Simulation summary

SnBi2PbBa4O12 in R3 was studied in r2SCAN, where its density equals 7.82 g/cm³, its energy above competing phases equals 12 meV/atom, its cohesive energy equals 4.73 eV/atom and its states at Fermi level equals 0.08 per eV per atom.